Formula; Case; Functional; Remark; Result
otherwise hydrogen-terminated Ge(001) 2x1 surface; "reaction PH2* + H* → PH* + H2(g) (elimination from an adsorbed fragment; the group's H leaves with the other site's H) at the two atoms of one dimer (Ge-PH2 and Ge-H), slab model with a 2.56 nm² lateral cell"; transition-state theory on HSE06-D3(BJ)//r2SCAN+rVV10; not checked against measurements; "log k (base 10, s⁻¹), 300 °C -4.2; log k (base 10, s⁻¹), 400 °C -1.5; log k (base 10, s⁻¹), 500 °C 0.6"
clean Si(001)-2×1; "reaction GeH3Cl(g) → GeH3* + Cl* (dissociative adsorption; the two halves go to facing atoms of two dimer rows) at whichever two nearby dimer atoms give the lowest path (bare Si and bare Si), 2.36 nm² cell"; transition-state theory on rev-vdW-DF2//r2SCAN+rVV10; "r2SCAN+rVV10 missed its lab check on barriers; a state with two lone dangling bonds may have a lower, spin-polarized form; the saddle may be that of another motion"; base-10 logarithm of the rate constant (s⁻¹) at 1000 °C, with the adsorbed state as the initial state 11.5
α-cristobalite SiO2(101) with 4.9 single silanols per nm²; "reaction O-BCl2* + H2O2 → O-BCl(OOH)* + HCl (co-reactant's ligand exchange; following O-H* + BCl3 → O-BCl2* + HCl; the grafted B is bonded to one O of the surface), 1.63 nm² cell"; transition-state theory on HSE06-D3(BJ)//r2SCAN+rVV10; "r2SCAN+rVV10 missed its lab check on barriers; the products lie above the transition state"; log_10 k(400 °C) for barrier crossing by the adsorbed reactant (k in s⁻¹) 10.2
otherwise H-covered Si(110); reaction CH3* + H* → CH4(g) (recombinative desorption) at two top atoms that face each other across a trough (Si-CH3 and Ge-H), 1.25 nm² cell; transition-state theory on rev-vdW-DF2//r2SCAN+rVV10; r2SCAN+rVV10 missed its lab check on barriers; "log₁₀(k_f / s⁻¹) from the initial state, T = 400 °C -4.4; log₁₀(k_f / s⁻¹) from the initial state, T = 600 °C -0.4; log₁₀(k_f / s⁻¹) from the initial state, T = 800 °C 2.1; log₁₀(k_f / s⁻¹) from the initial state, T = 1000 °C 3.9"
β-Si3N4(0001) with 6.0 NH2 and 6.0 NH per nm²; "reaction N-SiH2(NH2)* + NH3 → N-SiH(NH2)2* + H2 (co-reactant's ligand exchange; following N-H* + SiH2(NEt2)2 → N-SiH2(NEt2)* + HNEt2 and then N-SiH2(NEt2)* + NH3 → N-SiH2(NH2)* + HNEt2; the grafted Si is bonded to one NH of the surface), 1.50 nm² cell"; transition-state theory on HSE06-D3(BJ)//r2SCAN+rVV10 with a CCSD(T) cluster correction; r2SCAN+rVV10 missed its lab check on barriers; "log_10 k(300 °C) for barrier crossing by the adsorbed reactant (k in s⁻¹) -2.8; log_10 k(400 °C) for barrier crossing by the adsorbed reactant (k in s⁻¹) -0.8"
bare wurtzite ZnO(10-10); reaction AlMe2(OiPr) → AlMe(OiPr)* + Me* (dissociative adsorption), 1.34 nm² cell; transition-state theory on ωB97M-V//r2SCAN+rVV10; r2SCAN+rVV10 missed its lab check on barriers; "base-10 logarithm of the rate constant (s⁻¹) at 100 °C, with the adsorbed state as the initial state 9.2; base-10 logarithm of the rate constant (s⁻¹) at 200 °C, with the adsorbed state as the initial state 9.9; base-10 logarithm of the rate constant (s⁻¹) at 300 °C, with the adsorbed state as the initial state 10.3; base-10 logarithm of the rate constant (s⁻¹) at 400 °C, with the adsorbed state as the initial state 10.6"
hydroxylated α-Al₂O₃(0001) surface (15.3 bridging OH nm⁻²); reaction O-H* + CoCp(CO)2 → O-Co(CO)2* + CpH (first ligand exchange), slab model with a 1.37 nm² lateral cell; transition-state theory on rev-vdW-DF2//r2SCAN+rVV10; r2SCAN+rVV10 missed its lab check on barriers; "base-10 logarithm of the rate constant (s⁻¹) at 100 °C, with the adsorbed state as the initial state -19.4; base-10 logarithm of the rate constant (s⁻¹) at 200 °C, with the adsorbed state as the initial state -12.6; base-10 logarithm of the rate constant (s⁻¹) at 300 °C, with the adsorbed state as the initial state -8.2; base-10 logarithm of the rate constant (s⁻¹) at 400 °C, with the adsorbed state as the initial state -5.1"
clean (101̄0) surface of AlN; "reaction Ga(C2H5)3(g) → Ga(C2H5)2* + C2H5* (dissociative adsorption; Ga(C2H5)2 goes to the N atom and C2H5 to the Al atom) at two top atoms that face each other across a trough (bare Al and bare N), slab model with a 1.23 nm² lateral cell"; transition-state theory on HSE06-D3(BJ)//r2SCAN+rVV10; "r2SCAN+rVV10 missed its lab check on barriers; a higher saddle may lie on the way"; "base-10 logarithm of the rate constant (s⁻¹) at 1100 °C, with the adsorbed state as the initial state 11.2; base-10 logarithm of the rate constant (s⁻¹) at 1350 °C, with the adsorbed state as the initial state 11.5; base-10 logarithm of the rate constant (s⁻¹) at 1600 °C, with the adsorbed state as the initial state 11.8"